First-principles data

With r2SCAN, we obtain for TiW (Amm2) a width of the energy range where the principal components of Re ε differ in sign of 0.00 eV.
With HSE06, we obtain for a Cr(In) center in InP (indium phosphide) a transition level ε(+1/0) measured from the VBM of 0.15 eV, a transition level ε(+1/0) measured down from the CBM of 1.26 eV, a transition level ε(0/-1) measured from the VBM of 0.81 eV and a transition level ε(0/-1) measured down from the CBM of 0.60 eV. In experiments on InP (F-43m), the defect level above the valence band is 0.61 eV (for Cr, donor, Cr4+/Cr3+, DLTS and DLOS), the defect level above the valence band is 0.56 eV (for Cr, donor, substitutional, temperature-dependent Hall effect), the defect level above the valence band is 0.94 eV (for Cr, single acceptor (0/-)) and the defect level below the conduction band is 0.4 eV (for Cr, deep acceptor, approximate).